Simulation summary

orthorhombic Sc-Ni-Zn compound Sc2Ni2Zn(010) (Immm, No. 71), 7.7 Å thick | r2SCAN+rVV10 | electronic density of states near the Fermi level (within about 0.2 eV): 0.878 states/eV per atom
tetragonal tantalum aluminum silicide Ta4AlSi (P4/mcc, No. 124), molybdenum at the tantalum position, 1 out of 16 | HSE06 hybrid DFT | electronic density of states near the Fermi level (within about 0.4 eV): 0.452 states/eV per atom
orthorhombic FrHPo(010) (Amm2, No. 38), 6.2 Å thick | HISS | EA: 1.8 eV
tetragonal W-Ni-Zn compound WNi12Zn3 (P4/mmm, No. 123) | DFT (PBEsol) | C13: 177.9 GPa | C33: 277.0 GPa | C44: 135.5 GPa | largest on-site spin moment: 0.409 μ_B | Hill-averaged Poisson ratio: 0.309
monoclinic SrInClBr2 (P2_1/m, No. 11) | r2SCAN meta-GGA (remark: doubtful) | mh* (harmonic average over directions): 4.844 mₑ
hexagonal Sr2Zn2Sb2O (P6_3/mmc, No. 194) | HSE06 hybrid DFT | calculated max. energy gap near EF: 1.136 eV | calculated ε(lowest unoccupied) − ε(highest occupied): 1.136 eV
tetragonal Ti-Ru-Zn compound Ti3RuZn2 (P4/mmm, No. 123) | MACE-MPA-0 (machine-learned potential) | C44: 82.11 GPa | Hill-averaged Poisson ratio: 0.295 | longitudinal wave speed cL in a polycrystal: 5.667 km s⁻¹ | transverse acoustic velocity vT in polycrystalline form: 3.058 km s⁻¹ | Debye temperature from elastic wave velocities: 410.2 K
tetragonal Ti2MnPt2PdAl2 (P-4m2, No. 115), neutral platinum vacancy (next to 4 Al, 4 Pd and 4 Ti), 32 atoms per supercell, pure elements as reference | GAM (remark: doubtful: it includes the strain energy of another functional's geometry) | ΔEf: 3.2 eV
Sr2Ni3, (100) film, about 8 Å thick, with Eu for the outermost Sr | HSE06 hybrid DFT (remark: doubtful: the cells may be in different spin or electronic states, so their differences needn't come from the stated change) | E_vac − EF: 2.7 eV
tetragonal Sm-Cu-Sn compound SmCu2Sn2(100) (P4/nmm, No. 129), 6.6 Å thick | DFT (PBEsol) | surface energy γ: 1.0 J m-2
Ti4CoAg (P4/mmm) | DFT (PBEsol) | C13: 113.6 GPa | C33: 180.8 GPa | C44: 81.42 GPa | largest on-site spin moment: 0.454 μ_B | Hill-averaged Poisson ratio: 0.307 | longitudinal wave speed cL in a polycrystal: 5.850 km s⁻¹
tetragonal Rh-Sn compound Rh8Sn(110) (I4/mmm, No. 139), 11.5 Å thick | LDA (VWN) | calculated Eg: 0.0 eV
cubic Ba-Au-Ga compound BaAuGa (P2_13, No. 198), neutral barium vacancy, 24 atoms/cell | optB88-vdW | electronic density of states near the Fermi level (within about 0.4 eV): 0.502 states/eV per atom
tetragonal SrCaB4C4 (I422, No. 97) | DFT (PBEsol) | longitudinal wave speed cL in a polycrystal: 9.004 km s⁻¹ | transverse acoustic velocity vT in polycrystalline form: 5.421 km s⁻¹ | Debye temperature from elastic wave velocities: 801.4 K
orthorhombic rubidium barium bromide RbBaBr3(100) (Pmmn, No. 59), 4.9 Å thick | HSE12s | VBM depth below vacuum: 7.3 eV
tetragonal Mg-Ag-In compound Mg2Ag2In(100) (P4/mbm, No. 127), 11.3 Å thick | HISS | calculated Eg: 0.0 eV
Ti4NbVSi4 (P4/m) | revTPSS (remark: doubtful: it includes the strain energy of another functional's geometry) | heat of formation: -0.8 eV per atom
tetragonal Ti-Co-Al compound TiCo2Al2 (I4/mmm, No. 139), lead at the aluminum position, 1 out of 10 | AM05 (remark: doubtful: it includes the strain energy of another functional's geometry) | ΔE_sub: 2.1 eV
tetragonal Ti-Mo-Pd compound Ti2MoPd (P4/mmm, No. 123), hafnium at the molybdenum position, 1 out of 8 | DFT (PBEsol) | ΔE_sub: 0.8 eV
trigonal sodium tin fluoride Na2SnF6 (P-31m, No. 162), mercury at the sodium position, 1 out of 6 | MS-B86bl | net μ_spin per cell: 0.998 μ_B | largest on-site spin moment: 0.473 μ_B
monoclinic Zn2Ge2Sb3P (C2, No. 5) | r2SCAN meta-GGA | ρ_calc: 5.355 g cm⁻³ | mean nearest-neighbour distance: 2.468 Å | a: 13.12 Å | b-axis length: 5.972 Å | unit-cell parameter c: 5.930 Å | conventional unit cell angle β: 116.2 degrees
orthorhombic hafnium zirconium nickel germanide HfZrNi2Ge2 (Pmn2_1, No. 31) | r2SCAN meta-GGA | heat of formation: -0.8 eV per atom
tetragonal radium magnesium fluoride Ra2MgF6 (I4/mmm, No. 139), neutral fluorine vacancy (2-fold site), 45 atoms/cell | r2SCAN meta-GGA | net μ_spin per cell: 1 μ_B | largest on-site spin moment: 0.017 μ_B
rhombohedral potassium scandium chloride K3ScCl6 (R-3, No. 148), titanium at the scandium position, 1 out of 4 | DFT-LDA | net μ_spin per cell: 1 μ_B | largest on-site spin moment: 0.898 μ_B